Calculated properties

Ni₂Fe (P4/mmm) by r2SCAN → atomic volume 11 Å3/atom
GeTe₄(2 1 3) slab (I4̄2d) by r2SCAN+rVV10 (remark: perhaps lowered by a distortion) → specific surface energy 0.3 J m⁻²
Li₂BC₅ (Cmcm) by r2SCAN → 300 K resistivity of 8-nm-wide square nanowires calculated with the r²SCAN functional 18.0 μΩ-cm
MgAgLuTe₃ (R3m), temperature: 600, bands: hse06, carriers: electrons, doping: 19 by strained cells' levels (r2SCAN, without spin-orbit coupling) → electron deformation potential 0.8 eV
LiScF4 (I41/a), temperature: 300 by HSE06 → BTE-calculated κ_latt in the direction of easiest heat flow at 300 K (DFT-HSE06) 4.48 W/m-K, average isotopically pure lattice thermal conductivity at 300 K (BTE, HSE06) 4.46 W/m-K, proportion of heat-carrying phonon scattering due to 4-phonon interactions at 300 K (Peierls-Boltzmann equation, HSE06 hybrid functional) 8.0 %, mean free path above which phonons carry half of the heat at 300 K (Boltzmann transport, HSE06) 8.6 nm, a-axis lattice thermal conductivity at 300 K (BTE, HSE06) 4.48 W/m-K, κ_lat along the b axis at 300 K from the phonon Boltzmann equation in HSE06 4.48 W/m-K
MgTiB₂O₆ (R3̄) by r2SCAN+U, Reuss's bound at 300 K → Reuss-averaged bulk modulus at 300 K from r2SCAN with a Hubbard U correction 143.8 GPa
Bi₄O₄I₃Cl (Amm2) by Boltzmann equation in r2SCAN+rVV10 → fraction of the phonon thermal conductivity carried by interband tunneling at 300 K (r2SCAN BTE) 11.00 %, κL,max/κL,min (r2SCAN+vdW, 300 K) 7.8, minimum principal component of κph(300 K) from the BTE at the r²SCAN level 0.37 W/m-K, mean relative phonon linewidth at 300 K (dispersion-corrected r2SCAN) 4.4 %, directionally averaged lattice thermal conductivity κL at 300 K from the r2SCAN phonon BTE 1.91 W/m-K
Zr₈N₇ (C2/m) by r2SCAN → principal plasma energy ratio ħω_p,mid/ħω_p,max 0.96, fraction of incident solar radiation absorbed by a flat surface 29 %, light transmittance τv of a layer of thickness 200 nm under daylight illumination 0.00 %, plasmonic quality factor −ε1/ε2 at 555 nm 1.14, optical reflectivity at a wavelength of 555 nm 71 %, reflectance contrast between polarisations at 555 nm 2 points
NbTaTl₂O₆ (Imma) by an independent-particle absorption spectrum (r2SCAN, shifted to HSE06's gap) → theoretical absorption onset relative to the band gap 0.98 eV, Δn(589 nm) 0.025, refractive index n (λ = 589 nm) 2.88
ScAuSr₂O₄ (Pbcn) by r2SCAN → net magnetization 0.0 μB/atom
Ca2ScO3 (Immm) by r2SCAN → enthalpy of formation -3.1 eV per atom
NiMgO₂ (P4/nmm) by Boltzmann equation in r2SCAN+U → wave-like tunneling fraction of the lattice thermal conductivity at 300 K from the Boltzmann transport equation with r2SCAN+U 1.25 %, mean phonon Γ/ω at 300 K (r2SCAN+U BTE) 1.01 %
AcNb2O6 (P4/mmm) by r2SCAN → minimum plasma energy over polarizations 2.34 eV, principal plasma energy ratio ħω_p,mid/ħω_p,max 1, fraction of incident solar radiation absorbed by a flat surface 68 %, light transmittance τv of a layer of thickness 10 nm under daylight illumination 96 %, plasmonic quality factor −ε1/ε2 at 633 nm 0.00, optical reflectivity at a wavelength of 633 nm 5 %
BiLaO₂S (Cmcm) by HSE06 → atomic volume 18 Å3/atom
Ga₄GeTe₄ (I4̄) by r2SCANh → low-frequency dielectric constant 12
ScHf3B8 (P6/mmm) by r2SCAN → theoretical bandgap energy 0.0 eV